DFT-r2SCAN gives substitutional tantalum on the zinc site (TaZn) in zinc-blende ZnS (remark: the spin is unsure) a μ_Ta in the PAW sphere at defect charge state q = 0 of 1.65 Bohr magnetons.